DFT results

Task: estimate the RPBE//r2SCAN+rVV10 result for the reaction N-Zr(C5H5)(NH2)2* + NH3 → N-Zr(NH2)3* + CpH (co-reactant's ligand exchange; following N-H* + ZrCp(NMe2)3 → N-Zr(C5H5)(NMe2)2* + HNMe2 and then N-Zr(C5H5)(NMe2)2* + NH3 → N-Zr(C5H5)(NH2)(NMe2)* + HNMe2 and then N-Zr(C5H5)(NH2)(NMe2)* + NH3 → N-Zr(C5H5)(NH2)2* + HNMe2; the grafted Zr is bonded to one NH of the surface) on β-Si$_3$N$_4$(0001) with respective NH$_2$ and NH surface densities of 6.0 and 6.0 nm⁻² (simulation box cross-sectional area: 1.50 nm2) (remark: r2SCAN+rVV10 missed its lab check on barriers; a higher saddle may lie on the way).
Answer: ΔE‡ relative to the adsorbed reactants 1.62 eV, energy of the transition state with respect to the infinitely separated reactants 1.59 eV and reverse activation barrier E$_a$,r with respect to the adsorbed products 0.85 eV

Task: estimate the RPBE//r2SCAN+rVV10 result for the reaction SnCl2(g) + H* → SnHCl2* (insertion in a surface bond) at a surface Ge atom on H-covered Ge(111) (1.25 nm² cell) (remark: not checked against measurements).
Answer: activation energy with respect to the adsorbed reactant 1.42 eV, TS energy vs. separated reactants 1.46 eV, reverse activation barrier E$_a$(rev) 1.28 eV and overall energy barrier (largest rise from any state to a later one) 1.46 eV